DFT results

bare Ru(0001), full inhibitor layer of iodoethane (bound by EtI → C2H4* + I* + ½ H2), 1.57 nm² cell, 2.5 molecules per nm²
functional: r²SCAN+rVV10
remark: the first product reacted further
largest opening diameter after removal of the most weakly bound molecule: 5.2 Å
projected vdW area of the molecules per unit surface area, overlaps counted once: 0.78
diameter of the largest pinhole in the layer: 2.9 Å
average height of each molecule's highest atom above the surface: 2.7 Å

amorphous HfO2 with 6.7 OH per nm², full inhibitor layer of butyltrihydroxysilane (bound by Si(nBu)(OH)3 + OH* → SiC4H11O3* + H2O), 1.19 nm² cell, 4.2 molecules per nm²
functional: r²SCAN+rVV10
remark: one patch of a glass that a learned potential made; sensitive to the site; some protons have moved
largest opening diameter after removal of the most weakly bound molecule: 1.8 Å
projected vdW area of the molecules per unit surface area, overlaps counted once: 0.99
diameter of the largest pinhole in the layer: 0.8 Å
average height of each molecule's highest atom above the surface: 6.1 Å

a-Al2O3 slab with 7.2 surface OH per nm², full inhibitor layer of (dimethylamino)trimethylsilane (bound by SiMe3(NMe2) + H* → SiC3H9* + C2H7N), 2.7 molecules per nm² in a 1.11 nm² surface cell
functional: r²SCAN+rVV10
remark: one patch of a glass that a learned potential made; the slab has a lower form
largest opening diameter after removal of the most weakly bound molecule: 4.5 Å
projected vdW area of the molecules per unit surface area, overlaps counted once: 0.80
diameter of the largest pinhole in the layer: 3.7 Å
average height of each molecule's highest atom above the surface: 3.8 Å

hydroxylated m-ZrO2(-111) with 4.5 bridging OH/nm², full inhibitor layer of butanethiol (bound by BuSH + OH* → C4H9S* + H2O), 3.0 molecules per nm² in a 1.33 nm² surface cell
functional: r²SCAN+rVV10
largest opening diameter after removal of the most weakly bound molecule: 3.6 Å
projected vdW area of the molecules per unit surface area, overlaps counted once: 0.85
diameter of the largest pinhole in the layer: 2.2 Å
average height of each molecule's highest atom above the surface: 4.5 Å